Re4S5Se3 in Pm by PBE+D3(BJ) -> average of the 6 shortest interatomic distances from the Re site 2.456 Å
Re4Te7S in Cm by rev-vdW-DF2 -> average of the 6 shortest interatomic distances from the Re site 2.699 Å